{"compound": "CaAg4PSb", "space_group": "R3m", "system": "lattice parameters set to SrAg4PSb values", "method": "PBEsol", "mean nearest-neighbour (NN) spacing [Å]": 2.741, "average of the 14 shortest interatomic distances from the Ca site [Å]": 3.410}
{"compound": "B4As3Sb", "space_group": "Cm", "system": "biaxially strained by -3% in the (001) plane, cell otherwise fixed", "method": "PBEsol", "mean nearest-neighbour (NN) spacing [Å]": 2.040, "min. B–1NN distance [Å]": 2.009, "d_max from B to its first coordination shell [Å]": 2.193}
{"compound": "HfTiSe2Te2", "system": "two-dimensional (2D) nanosheet, in-plane strain: -1%, biaxial", "method": "PBE", "mean nearest-neighbour (NN) spacing [Å]": 2.664, "out-of-plane distance between the outermost atoms [Å]": 3.391, "min. Se–1NN distance [Å]": 2.570, "d_max from Se to its first coordination shell [Å]": 2.638}
{"compound": "NiNb2S5", "space_group": "Cmcm", "system": "biaxially strained by -2.25% in the (010) plane, cell otherwise fixed", "method": "PBE+D3(BJ)", "mean nearest-neighbour (NN) spacing [Å]": 2.322, "min. Nb–1NN distance [Å]": 2.432, "d_max from Nb to its first coordination shell [Å]": 2.713}
{"compound": "Ru2FeNi", "space_group": "C2/m", "system": "biaxially strained by +2.4% in the (001) plane, cell otherwise fixed", "method": "PBEsol", "mean nearest-neighbour (NN) spacing [Å]": 2.588, "min. Fe–1NN distance [Å]": 2.591, "d_max from Fe to its first coordination shell [Å]": 2.654}
{"compound": "Si3Ge3N8", "space_group": "Cc", "system": "+1.8% shear strain between [001] and [010]", "method": "PBEsol", "mean nearest-neighbour (NN) spacing [Å]": 1.756, "min. Si–1NN distance [Å]": 1.710, "d_max from Si to its first coordination shell [Å]": 1.770}
{"compound": "Ru3Co", "space_group": "Imm2", "system": "uniaxial ε_[010] = +3%, ε_⊥ = 0", "method": "PBEsol", "mean nearest-neighbour (NN) spacing [Å]": 2.611, "min. Co–1NN distance [Å]": 2.610, "d_max from Co to its first coordination shell [Å]": 2.662}
{"compound": "BaCu3O4", "space_group": "Cmmm", "system": "+3.6% [100]/[001] shear strain", "method": "LDA", "mean nearest-neighbour (NN) spacing [Å]": 2.001, "min. Cu–1NN distance [Å]": 1.887, "d_max from Cu to its first coordination shell [Å]": 1.926}
{"compound": "cuprite Cu2O", "system": "biaxially strained by +2.4% in the (001) plane, cell otherwise fixed", "method": "r2SCAN", "mean nearest-neighbour (NN) spacing [Å]": 1.873, "min. Cu–1NN distance [Å]": 1.873, "d_max from Cu to its first coordination shell [Å]": 1.873}
{"compound": "Sc2O3", "space_group": "C2/m", "system": "uniaxial ε_[001] = -3.6%, ε_⊥ = 0", "method": "r2SCAN", "mean nearest-neighbour (NN) spacing [Å]": 2.020, "min. Sc–1NN distance [Å]": 1.995, "d_max from Sc to its first coordination shell [Å]": 2.357}
{"compound": "InGaAsSb", "space_group": "Pmm2", "system": "uniaxial ε_[010] = -2.25%, ε_⊥ = 0", "method": "PBEsol", "mean nearest-neighbour (NN) spacing [Å]": 2.563, "min. In–1NN distance [Å]": 2.620, "d_max from In to its first coordination shell [Å]": 2.761}
{"compound": "VRuSi", "space_group": "P31m", "system": "lattice parameters set to WRuSi values", "method": "PBEsol", "mean nearest-neighbour (NN) spacing [Å]": 2.447, "average of the 15 shortest interatomic distances from the V site [Å]": 2.880}